First-principles data

HSE03+SOC gives the (001) facet of perovskite YGaO$_{3}$ (7.9 Å film) a calculated band gap of 4.08 eV.